Calculated properties

When a C atom (bonded to 2 H and 2 C) of intact adsorbed EtCOOH on pristine monoclinic ZrO2(-111) (coverage 0.75 per nm²) is calculated with HSE06 ΔSCF on r²SCAN+rVV10 geometries (remark: its lab check passed, but had no case like this; at best metastable, as a reacted form is lower; a bond of the surface opens), the C 1s binding energy (referenced to the vacuum level of the adsorbate-free surface, calibrated to one measured line) is 289.95 eV. We ran optB88-vdW//rev-vdW-DF2 on the reaction AlH(Cp)* → Al(Cp)* + H* on Al/Ru-terminated RuAl(110) (remark: the same calculation in rev-vdW-DF2 missed its lab check; an adsorbate's ring lies on the surface, and has nearly left its metal; the top lies below the separated reactants or products) and found that its reaction barrier measured from the adsorbed reactant is 0.04 eV.